Within r2SCAN, the 119Sn Mössbauer resonance in SrSn₄(PO₄)₆ (space group R3̄, No. 148) is found to have a mean isomer shift against CaSnO3 or SnO2 of -0.28 mm/s.

Within r2SCAN+U, Rb₂Ni(H₂P₂O₇)₂·2H₂O (space group P1̄, No. 2) is found to have a bulk modulus of 24 GPa.

Ce₂PbAt₂ (space group P3̄m1, No. 164) was studied in r2SCAN+rVV10, where its net moment equals 0.00 μB per atom.

Within r2SCAN, LaYPt4 (space group F-43m) is found to have an electrons per atom (filled shells, Pt 5d) of 8.9 and a band centre from the Fermi level (filled shells, Pt 5d) of -3.60 eV.

TaV₂PtN (space group P4/mmm, No. 123) was studied in r2SCAN, where its energy of formation equals -0.94 eV per atom.

Sr₅Ga₂Sb (space group I4/mcm, No. 140) was studied in r2SCAN, where its volume equals 35.1 Å³ per atom.

Nb₆GaC₄ (space group Cmcm, No. 63) was studied in r2SCAN, where its permittivity at 633 nm (ε1) equals 4.1 and its permittivity at 633 nm (ε2) equals 21.

Within r2SCAN, Mg₆Rh₅Pt (space group Immm, No. 71) (remark: metallic, and in good metals electrons carry most of the heat) is found to have a bulk over shear modulus of 1.93, a longitudinal sound speed of 5.25 km/s, a transverse sound speed of 2.91 km/s, a mean sound speed of 3.24 km/s, a Debye temperature of 392 K and a minimum lattice thermal conductivity of 1.0 W/(m K).

Within r2SCAN+rVV10, Mg₅Al₂Sb₆ (space group Pbam, No. 55) is found to have a states at the Fermi level per eV per atom of its element (Al 3p) of 0.019, a states at the Fermi level per eV per atom of its element (Sb 5s) of 0.003 and a states at the Fermi level per eV per atom of its element (Sb 5p) of 0.10.

Cs₂NbSCl₅ (space group I4mm, No. 107) was studied in r2SCAN+rVV10, where its quadrupole coupling size (Nb) equals 75.6 MHz, its highest NQR line (Nb) equals 12.6 MHz, its field gradient Vzz (S) equals -6.92 ×10²¹ V/m², its field gradient's asymmetry (S) equals 0.00, its quadrupole coupling size (S) equals 11.6 MHz and its highest NQR line (S) equals 5.81 MHz.

Within r2SCAN, Ca₂Cu₃Ge (space group P6₃/mmc, No. 194) is found to have an electrons per atom (filled shells, Cu 3d) of 9.8, a band centre from the Fermi level (filled shells, Cu 3d) of -3.11 eV, an electrons per atom (filled shells, Ge 4s) of 1.7, a band centre from the Fermi level (filled shells, Ge 4s) of -8.70 eV, an electrons per atom (filled shells, Ge 4p) of 4.0 and a band centre from the Fermi level (filled shells, Ge 4p) of -2.83 eV.

C₁₃H₁₆ClNOS (space group P1̄, No. 2) was studied in r2SCAN+rVV10, where its volume equals 9.5 Å³ per atom.

Within r2SCAN, ZrNbNi₆ (space group P6̄m2, No. 187) is found to have a mean Bader charge (Zr) of 1.61 e, a mean Bader charge (Nb) of 1.28 e and a mean Bader charge (Ni) of -0.48 e.

Within r2SCAN, KBe2F5 (space group C2) is found to have a distance to the next valence band of 0.04 eV.

MgMn₃Br₈ (space group R3̄m, No. 166) was studied in r2SCAN+U+rVV10, where its largest spin moment within a sphere equals 4.56 μB.

CsCeCu2Cl8 (space group C2/m) was studied in HSE06, where its sizes of the largest moments within atomic spheres (Ce) equals 0.99 μB and its sizes of the largest moments within atomic spheres (Cu) equals 0.67 μB.

BaAuIn₄ (space group Cmcm, No. 63) was studied in r2SCAN, where its colour CIELAB (L*) equals 86, its colour CIELAB (a*) equals 1, its colour CIELAB (b*) equals 3 and its colour CIELAB (C*) equals 3.

Cs2LiIrH6 (space group P-3m1) was studied in r2SCAN, where its energy of formation equals -0.53 eV per atom.

Within r2SCAN, V4Ru5Ir (space group C2/m) is found to have a shear modulus of 126 GPa, a Young's modulus of 330 GPa, a Poisson ratio of 0.31, a density of 11.1 g/cm³, a hydrostatic bulk modulus of 284 GPa and a universal anisotropy index of 0.25.

Mg₂CrTiN₄ (space group P2/m, No. 10) was studied in r2SCAN, where its quadrupole coupling size (Ti) equals 8.84 MHz and its highest NQR line (Ti) equals 1.83 MHz.

RuTeSe (space group Fdd2, No. 43) was studied in HSE06, where its calculated band gap equals 1.01 eV.

Within r2SCAN, La₁₂ScAl₃ (space group P4/mmm, No. 123) is found to have a mean Bader basin volume (La) of 30.8 Å³, a mean Bader basin volume (Sc) of 28.1 Å³ and a mean Bader basin volume (Al) of 36.6 Å³.

Within r2SCAN, NaPu(HF₂)₂F₂ (space group P2₁/c, No. 14) is found to have a nearest neighbours (H–F) of 1.12 Å, a nearest neighbours (Na–F) of 2.29 Å and a nearest neighbours (Pu–F) of 2.32 Å.

Within r2SCAN, BaMgAu₂ (space group Pnma, No. 62) is found to have a colour CIELAB (L*) of 80, a colour CIELAB (a*) of 6, a colour CIELAB (b*) of 6 and a colour CIELAB (C*) of 8.